Q: What does PBEsol give for a substitutional Si impurity at the Cd site in Cd₂SnO₄ (Pbam, no. 55) (1 of 8 replaced)?
A: The substitutional energy is -0.3 eV.

Q: What does WC give for a substitutional Pt impurity at the Cu site in La₂CoCuC (P4/mmm, no. 123) (1 of 6 replaced) (remark: doubtful: it includes the strain energy of another functional's geometry)?
A: The substitutional energy is -1.8 eV.

Q: What does r2SCAN+SOC give for a substitutional Sn impurity at the Zn site in LaAgZn₂ (Fm3̄m, no. 225) (1 of 16 replaced) (remark: doubtful: it includes the strain energy of another functional's geometry)?
A: The substitutional energy is -0.3 eV.

Task: estimate the PBEsol result for Ta substituting for Sc in Sc2Pt9Ni (P4/mmm) (1 in 4) (remark: doubtful).
Answer: substitutional energy 0.8 eV

Q: What does r²SCAN give for a substitutional Fe impurity at the Ir site (4-fold site) in Hf₃Ir₅B₂ (P4/mbm, no. 127) (1 of 20 replaced) (remark: doubtful)?
A: The substitutional energy is 0.7 eV.

Q: What does r2SCAN+SOC give for a substitutional In impurity at the Ga site (12-fold site) in Y₇Ga₃N₂ (P2/m, no. 10) (1 of 6 replaced)?
A: The substitutional energy is -0.2 eV.

Q: What does HSE06 give for Se substituting for S in chalcopyrite CuGaS2 (I-42d) (1 in 16) (remark: doubtful: it includes the strain energy of another functional's geometry)?
A: The substitutional energy is 0.2 eV.

Q: What does PBEsol give for a substitutional Zn impurity at the Ga site (site 2 of 2) in ordered In₁.₅Ga₀.₅O₃ (R3̄, no. 148) (1 of 4 replaced)?
A: The substitutional energy is 3.1 eV.